Computed values

Compound, Space group, Case, Method, Remark, Result, measured
monoclinic In7AlP2Sb6, "Pm, No. 6", "titanium on the indium site (Ti_In) (site 3 of 7), 1 in 14", HISS, -, computed widest DOS gap near the Fermi level EF 0.498 eV; computed HOMO-LUMO energy gap ΔEHL 0.498 eV; net spin magnetic moment per cell 1 μ_B; max. atomic spin moment ms 0.941 μ_B, -
Na2SrO2, P-3m1, "La substituting for Sr, 1 in 6", PBEsol+D3(BJ), doubtful, net spin magnetic moment per cell 0.309 μ_B; max. atomic spin moment ms 0.005 μ_B, -
orthorhombic FeZn2, "Cmcm, No. 63", "(001) face, 10.5 Å film", HISS, -, magnetization M 0.96 μ_B/atom, -
PtAl2, -, "(311)-oriented film, about 7 Å thick, with In for the outermost Al", r²SCAN, -, computed bandgap energy 0.00 eV, -
monoclinic Mg13Co, "C2/m, No. 12", "neutral magnesium vacancy (V_Mg) (site 2 of 5), 28-atom cell", PBEsol, -, density of electronic states g(E) within roughly 0.4 eV on either side of the Fermi level 0.450 states/eV per atom, -
AlB2, P6/mmm, -, HSE06, -, density of electronic states g(E) within roughly 0.4 eV on either side of the Fermi level 0.106 states/eV per atom, -
tetragonal Zr4MoGa3, "I4/mcm, No. 140", -, PBEsol, -, E_form -0.52 eV/atom, -
hexagonal TiVMo2N4, "P-6m2, No. 187", "(11-20) face, 5.6 Å film", HSE12, doubtful, computed bandgap energy 0.27 eV, -
triclinic V2Se3, "P-1, No. 2", "(001) face, 7.8 Å film", PBEsol, not the ground state, work function φ 4.85 eV, -
tetragonal MgScHf, "P4/nmm, No. 129", "(100) face, 11.1 Å film", BEEF-vdW, -, work function φ 3.41 eV, -
tetragonal Co2ZrSi2, "I4/mmm, No. 139", "cadmium on the silicon site (Cd_Si), 1 in 10", HSE06, -, density of electronic states g(E) within roughly 0.4 eV on either side of the Fermi level 0.311 states/eV per atom, -
orthorhombic MnFe3PdNi5, "Pmm2, No. 25", -, SevenNet-l3i5 (machine-learned potential), -, Debye characteristic temperature from elastic data 382.2 K, -
BaMnP, P4/nmm, "(100) surface, 3.8 Å film", PBEsol, doubtful, DOS spin polarization near EF -5.75 %, -
ordered inverse spinel Zn2TiO4, -, -, r²SCAN+D3(BJ)-ATM, -, E_form -2.38 eV/atom, "formation enthalpy -1649.8 kJ/mol (tetragonal, 298 K)"
monoclinic CoAsO4, "C2/m, No. 12", "2D sheet, 4 layers", r²SCAN, -, E_vac − E_VBM 7.77 eV, -
anticotunnite Li2O, -, "gold on the lithium site (Au_Li) (4-fold site), 1 in 32", HSE06, doubtful: the result may have an error that comes from the set-up or the analysis, "⟨dNN⟩ (dopant site, 4-fold coordination) 2.182 Å", -
cubic K2YO6I, "Fm-3m, No. 225", -, r²SCAN+D3(BJ), -, E_form -1.99 eV/atom, -
D0a TiCu3, -, "(100) face, 6.4 Å film", WC, -, work function φ 4.37 eV, -
fluorite-type PtSn2, Fm-3m, "Mn substituting for Sn, 1 in 16", SevenNet-0 (machine-learned potential), -, substitutional energy 0.37 eV, -
monoclinic La4YLuO9, "Cm, No. 8", "neutral lanthanum vacancy (V_La) (site 3 of 4), 30-atom cell", r²SCAN+D3(BJ), -, net spin magnetic moment per cell 3 μ_B; max. atomic spin moment ms 0.635 μ_B, -
CaFeNiSi2, I-4m2, "(100) surface, 11.6 Å film", LDA, -, density of electronic states g(E) within roughly 0.2 eV on either side of the Fermi level 0.742 states/eV per atom; DOS spin polarization near EF -10.24 %; max. atomic spin moment ms 1.594 μ_B, -
rhombohedral YPd4Al3, "R-3m, No. 166", "neutral aluminum vacancy (V_Al) (7-fold site), 32-atom cell", HISS, -, density of electronic states g(E) within roughly 0.4 eV on either side of the Fermi level 0.341 states/eV per atom, -
hexagonal LaB2, "P6/mmm, No. 191", -, PBEsol, -, cell length a 3.286 Å; c-axis length 4.275 Å; calculated density 6.668 g/cm³; mean NN distance 2.217 Å; avg. distance from La to its 12 NNs 2.858 Å, -
monoclinic Hg2Zn2STe3, "Cm, No. 8", "neutral zinc-on-mercury antisite defect (Zn_Hg) (next to 2 S and 2 Te), 32-atom cell", HSE06, -, computed widest DOS gap near the Fermi level EF 0.748 eV; computed HOMO-LUMO energy gap ΔEHL 0.748 eV, -
orthorhombic VFe3, "Fmmm, No. 69", -, PBEsol+DMFT, -, computed bandgap energy 0.00 eV, -
orthorhombic Cu5In, "Cmmm, No. 65", "(100) face, 5.7 Å film", r²SCAN+SOC, -, work function φ 4.40 eV, -
monoclinic Ga3Al2P5, "C2, No. 5", "silicon on the phosphorus site (Si_P) (site 3 of 3), 1 in 15", PET-MAD-S 1.6 (machine-learned potential), -, substitutional energy 1.95 eV, -
monoclinic CaNb2O6, "C2/m, No. 12", "(010) face, 7.6 Å film", HSE06, -, surface energy 0.86 J/m², -
Li4Mg4Bi3As, P-43m, -, PET-OMAD-S (machine-learned potential), -, E_form -0.50 eV/atom, -
cubic BaZrO3, "Pm-3m, No. 221", "rhodium on the zirconium site (Rh_Zr), 1 in 7", PBEsol+SOC, "doubtful: the moment doesn't fit the electron count, so bands are partly filled on this k-mesh", net spin magnetic moment per cell 0.529 μ_B; max. atomic spin moment ms 0.290 μ_B; maximum absolute site-resolved orbital moment m_orb 0.365 μ_B, -
orthorhombic PdAg5, "Cmmm, No. 65", "(010) face, 12.0 Å film", r²SCAN+SOC, -, work function φ 4.30 eV, -
trigonal Mg3FeAl9Si5, "P31m, No. 157", "bismuth on the silicon site (Bi_Si) (site 2 of 2), 1 in 15", HSE06, -, density of electronic states g(E) within roughly 0.4 eV on either side of the Fermi level 0.190 states/eV per atom, -